We ran GFN1-xTB (tight binding) on Al3InP4 (Cm) and found that its V/N is 22.7 Å^3/atom.
We ran r2SCAN on MgY4Se7 (magnesium yttrium selenide) (Cm) ([010] axis strained uniaxially by +2%) and found that its V/N is 25.5 Å^3/atom.